amorphous Si3N4 with 4.3 F and 4.3 NH per nm², reaction N-H* + HfCl4 → N-HfCl3* + HCl, 1.16 nm² cell by r²SCAN+rVV10 (remark: one patch of a glass that a learned potential made; the slab has a lower form) -> transition-state Bader charge of the reacting N atom -2.11 e, transition-state Bader charge of the reacting H atom 0.40 e, transition-state Bader charge of the reacting Hf atom 2.44 e, transition-state Bader charge of the reacting Cl atom -0.50 e
amorphous HfO2, reaction Hf-O + CH3OH → Hf-OCH3 + H-O of one molecule with one Hf-O bond, lowest found in a search over such bonds by PBE0-D3(BJ) on r²SCAN+rVV10 geometries (remark: the same calculation in r2SCAN+rVV10 missed its lab check on reaction energies; a learned potential made the glass; the search is unsure in glasses with a metal; the attacked bond doesn't fully break) -> ΔE_rxn (vs. free molecule + empty glass, negative = favourable) -0.39 eV